Computed values

formula; symmetry; theory; ρλ along the worst axis [×10⁻¹⁶ Ω m²]
hexagonal Al3Hf3Ni2Pd; P-62m, no. 189; r²SCAN; 114